DFT results

DFT-HSE06 predicts that tetragonal Pb₃Sn₂SeTe₄(001) (I4/mmm, No. 139) (t_film = 15.8 Å) has an ionisation energy of 4.13 eV.

MS-B86bl predicts that a sheet of ordered W₀.₅Mo₀.₅STe (remark: doubtful) has an ionisation energy of 4.33 eV.

DFT-r2SCAN gives orthorhombic NaCuZrTe₃(001) (Pnma, No. 62) (t_film = 16.3 Å) an ionisation energy of 4.79 eV.

DFT-PBEsol predicts that monoclinic Ga₂S₃(010) (Cm, No. 8) (t_film = 7.3 Å) (remark: doubtful: the cells may differ in a second way, such as a distortion that only some of them made, so their differences needn't come from the stated change) has an ionisation energy of 6.31 eV.

DFT-r2SCAN predicts that monoclinic ordered In₀.₂₅Al₀.₇₅P(010) (Cm, No. 8) (t_film = 3.9 Å) has an ionisation energy of 6.08 eV.

DFT-HSE06 gives tetragonal MgZn₂Te₃(100) (I4̄m2, No. 119) (t_film = 6.5 Å) an ionisation energy of 5.84 eV.

vdW-DF-C09 gives ilmenite-type ZnSnO₃(101̄1) (R3̄, No. 148) (t_film = 8.7 Å) an ionisation energy of 6.71 eV.

DFT-r2SCAN predicts that Pb substituting for Sn in a sheet of HfSnPtSe6 (1 in 4) has an ionisation energy of 6.09 eV.

DFT-r2SCAN predicts that orthorhombic UPO₄Cl(001) (Cmcm, No. 63) (t_film = 3.5 Å) has an ionisation energy of 5.86 eV.

DFT-r2SCAN predicts that trigonal Ga₃PSb₂(112̄0) (P3m1, No. 156) (t_film = 8.3 Å) has an ionisation energy of 4.94 eV.

optB88-vdW predicts that a (11-20) film of Y₂CF₂ (thickness: approx. 7 Å, indexing: ordered cell) has an ionisation energy of 3.32 eV.

DFT-PBEsol gives tetragonal K₂NaSbO₄(100) (I4̄, No. 82) (t_film = 9.2 Å) an ionisation energy of 6.05 eV.

DFT-HSE06 gives the (11-20) surface of PtNiF2 (R-3m) (7.0 Å film) an ionisation energy of 4.65 eV.

BLYP predicts that vacancy-ordered double perovskite Rb₂PdI₆(111) (t_film = 12.8 Å) has an ionisation energy of 5.43 eV.

revTPSS predicts that a sheet of triclinic CuC₂NH₂Br (P1̄, No. 2) (2L) has an ionisation energy of 4.42 eV.

TASK predicts that monoclinic MgSbSe₂Br(010) (C2/m, No. 12) (t_film = 7.9 Å) has an ionisation energy of 6.05 eV.

DFT-r2SCAN gives a sheet of GaAlSeS (P3m1) (2 layers) (remark: doubtful) an ionisation energy of 5.14 eV.

r2SCAN+D3(BJ)-ATM gives tetragonal ordered Ba₀.₅Ca₀.₅Te₂(100) (P4/nbm, No. 125) (t_film = 3.4 Å) an ionisation energy of 4.69 eV.

DFT-r2SCAN gives the (100) surface of Hg2Zn3Te5 (I-4m2) (8.8 Å film) an ionisation energy of 5.14 eV.

DFT-HSE06 gives trigonal GaBNP(112̄0) (P3m1, No. 156) (t_film = 6.4 Å) an ionisation energy of 5.78 eV.

GAM predicts that a neutral vacancy on the O sublattice (next to 3 Pt) in a sheet of SnPt₂O₆ (supercell size: 27 atoms) (remark: doubtful) has an ionisation energy of 7.03 eV.

DFT-r2SCAN gives tetragonal Cs₂PbF₂Cl₂(100) (I4/mmm, No. 139) (t_film = 4.9 Å) an ionisation energy of 5.80 eV.

DFT (LDA) predicts that the (010) surface of BaMgF4 (Cmc21) (21.9 Å film) has an ionisation energy of 8.21 eV.

r2SCAN+rVV10 predicts that a sheet of monoclinic ScSbSe₂Te (Cm, No. 8) (1 layer thick) (remark: doubtful) has an ionisation energy of 5.28 eV.

DFT-r2SCAN predicts that trigonal RaCd₂P₂(112̄0) (P3̄m1, No. 164) (t_film = 6.6 Å) has an ionisation energy of 3.79 eV.

LAK gives a sheet of rhombohedral Te₂As₂Se (R3̄m, No. 166) (3L) an ionisation energy of 4.67 eV.

DFT-PBEsol gives a (100) film of K₂NaScF₆ (t ≈ 12 Å, outermost F atoms replaced with Br) an ionisation energy of 7.24 eV.

r2SCAN+rVV10 gives monoclinic Ga₂NP(010) (Cm, No. 8) (t_film = 5.3 Å) an ionisation energy of 5.53 eV.

DFT-HSE06 gives orthorhombic YWN₃(100) (Ama2, No. 40) (t_film = 7.5 Å) an ionisation energy of 5.09 eV.

DFT-r2SCAN predicts that monoclinic SrYCuSe₃(010) (P2₁/m, No. 11) (t_film = 8.1 Å) has an ionisation energy of 4.95 eV.

DFT (LDA) gives a (10-10) film of PbSnS₂ (≈8-Å-thick layer, film plane {211} in the underlying cubic frame, outermost Pb exchanged for Hg) an ionisation energy of 5.03 eV.

vdW-DF3-opt1 gives hexagonal ordered Sn₀.₅Ge₀.₅(101̄0) (P6₃mc, No. 186) (15.0 Å thick hydrogen-passivated film) an ionisation energy of 4.54 eV.